r2SCAN predicts that an O atom (bonded to 1 In, 1 Ga and 1 Zn; 3.31 Å from the defect) at an O vacancy holding one H (charge -1; as H on metal; the missing O was bonded to 2 In, 1 Ga and 1 Zn; nearest metals Zn at 1.8 Å, In at 1.8 Å, Ga at 1.9 Å, In at 2.7 Å and Ga at 3.3 Å) in amorphous InGaZnO4 (cooled at 270 K/ps) (remark: such values missed their lab check; a learned potential made the glass; it may ionize in a larger cell; metals trap two of the electrons, and in HSE06 such forms are almost never as stable as charge +1; includes a lasting rearrangement of the glass) has a ¹⁷O quadrupolar coupling constant C_Q of 4.73 MHz and a quadrupolar asymmetry parameter η_Q of 0.29. LAK on r²SCAN geometries predicts that an O atom (bonded to 1 In and 2 Ga at 1.82 to 2.14 Å) (the higher in coupling of 2 such) in a-In–Ga–Zn–O with cation ratio In:Ga:Zn = 1:3:2 (non-defective cell, melt-quench realization 4) (remark: such values missed their lab check; a learned potential made the glass) has a ¹⁷O quadrupolar coupling constant C_Q of 4.77 MHz. LAK on r²SCAN geometries predicts that an O atom (bonded to 4 In; 3.14 Å from the defect) at an O vacancy (charge +2; the missing O was bonded to 3 In and 1 Zn; nearest metals In at 2.4 Å, In at 2.5 Å, In at 2.6 Å, Zn at 2.8 Å and In at 3.5 Å) in a-In–Ga–Zn–O with cation ratio In:Ga:Zn = 3:1:2 (remark: such values missed their lab check; a learned potential made the glass) has a ¹⁷O quadrupolar coupling constant C_Q of 1.80 MHz.